With r²SCAN, we obtain for a Zn atom (bonded to 4 O and 1 H; to 4 O without the defect; 2.01 Å from the defect) at interstitial H (charge -1; as H on metal; nearest metals Ga at 1.6 Å, Zn at 2.0 Å, Ga at 2.8 Å, In at 3.0 Å and Ga at 3.3 Å) in amorphous InGaZnO4 (remark: such values missed their lab check; a learned potential made the glass; usually not the lowest form at this charge; includes a lasting rearrangement of the glass) a ⁶⁷Zn NQCC (C_Q) of -27.5 MHz and a quadrupolar asymmetry of 0.69.
Calculations on a Zn atom (bonded to 4 O; 2.59 Å from the defect) at interstitial H (charge -1; as H on metal; nearest metals Zn at 1.7 Å, In at 1.9 Å, Zn at 2.6 Å, Zn at 2.8 Å and Zn at 3.2 Å) in amorphous indium zinc oxide with an atomic In:Zn ratio of 1:3 with HSE06 on r2SCAN geometries (remark: such values missed their lab check; a learned potential made the glass; usually not the lowest form at this charge) yield a ⁶⁷Zn NQCC (C_Q) of 18.8 MHz.